formula  space group  case  theory  result
Ru2Ca2O7  I41/amd  zinc at the ruthenium position (Zn(Ru)), on 1 of 8 sublattice sites  DFT (r2SCAN)  a-axis length 7.194 angstrom; lattice parameter c 10.16 angstrom; doped-site bond distance d_avg, averaged over the 6 nearest neighbours 2.019 angstrom; lattice volume change on a per-atom basis 0.221 %
Ge5Si2  Cm  arsenic at the silicon position (As(Si)) (site 3 of 4), on 1 of 12 sublattice sites  DFT (r2SCAN)  a-axis length 6.882 angstrom; unit-cell parameter b 3.973 angstrom; lattice parameter c 22.70 angstrom; doped-site bond distance d_avg, averaged over the 4 nearest neighbours 2.490 angstrom; lattice volume change on a per-atom basis 0.437 %
NbTa6N7  Pm  tungsten at the tantalum position (W(Ta)) (site 2 of 3), on 1 of 12 sublattice sites  DFT (r2SCAN)  a-axis length 5.080 angstrom; unit-cell parameter b 2.877 angstrom; lattice parameter c 10.59 angstrom; doped-site bond distance d_avg, averaged over the 6 nearest neighbours 2.202 angstrom; lattice volume change on a per-atom basis -0.500 %
Rh3Mn2Sb  P-3m1  -  DFT (PBEsol)  a-axis length 4.341 angstrom; lattice parameter c 5.359 angstrom; mass density 10.26 g/cc; mean nearest-neighbour (NN) spacing 2.618 angstrom; shortest interatomic distance 2.599 angstrom
Zn4CaSr5  P4/mmm  -  DFT (r2SCAN)  a-axis length 3.917 angstrom; lattice parameter c 21.53 angstrom; mass density 3.717 g/cc; mean nearest-neighbour (NN) spacing 3.407 angstrom; shortest interatomic distance 3.322 angstrom
Ir9CrNb2  P4/mmm  -  DFT (r2SCAN)  a-axis length 3.874 angstrom; lattice parameter c 11.60 angstrom
ZnSc3N2  P63/mmc  -  DFT (PBEsol)  a-axis length 3.166 angstrom; lattice parameter c 19.34 angstrom
Sc2YN3  Cmcm  phosphorus at the nitrogen position (P(N)) (next to 2 Sc and 3 Y), on 1 of 18 sublattice sites  hybrid DFT (HSE06)  a-axis length 11.65 angstrom; unit-cell parameter b 6.505 angstrom; lattice parameter c 4.783 angstrom; doped-site bond distance d_avg, averaged over the 5 nearest neighbours 2.520 angstrom; lattice volume change on a per-atom basis 3.882 %
Al4InCuO8  F-43m  -  DFT (r2SCAN)  a-axis length 8.217 angstrom
GaTaSc  P4/nmm  tin at the gallium position (Sn(Ga)), on 1 of 8 sublattice sites  DFT (r2SCAN)  a-axis length 3.952 angstrom; lattice parameter c 7.543 angstrom; doped-site bond distance d_avg, averaged over the 9 nearest neighbours 2.924 angstrom; lattice volume change on a per-atom basis 1.552 %
CuNi3S8  R-3  -  DFT (r2SCAN)  a-axis length 8.015 angstrom; lattice parameter c 9.697 angstrom
InAlAs2  Amm2  Si substituting for As (next to 1 As), 1 in 18  DFT (PBEsol)  a-axis length 15.70 angstrom; unit-cell parameter b 5.335 angstrom; lattice parameter c 5.833 angstrom; average nearest-neighbor distance at the doped site 2.454 angstrom; lattice volume change on a per-atom basis -0.721 %
Ga4InP2As3  I-4m2  zinc at the gallium position (Zn(Ga)) (next to 4 As), on 1 of 20 sublattice sites  DFT (r2SCAN)  a-axis length 3.999 angstrom; lattice parameter c 28.47 angstrom; doped-site bond distance d_avg, averaged over the 4 nearest neighbours 2.433 angstrom; lattice volume change on a per-atom basis -0.145 %
TaSi2  P3212  platinum at the silicon position (Pt(Si)), on 1 of 18 sublattice sites  DFT (r2SCAN)  a-axis length 4.791 angstrom; lattice parameter c 6.610 angstrom; doped-site bond distance d_avg, averaged over the 14 nearest neighbours 2.857 angstrom; lattice volume change on a per-atom basis 1.380 %
Ga4AlAs2Sb3  Cm  Sn substituting for Sb (site 3 of 3), 1 in 9  DFT (r2SCAN)  a-axis length 13.96 angstrom; unit-cell parameter b 4.187 angstrom; doped-site bond distance d_avg, averaged over the 4 nearest neighbours 2.610 angstrom; lattice volume change on a per-atom basis 0.077 %
Pt2Al3  P-3m1  Zn substituting for Pt, 5.56% Zn  DFT (r2SCAN)  a-axis length 4.226 angstrom; lattice parameter c 5.167 angstrom; doped-site bond distance d_avg, averaged over the 11 nearest neighbours 2.731 angstrom; lattice volume change on a per-atom basis 0.252 %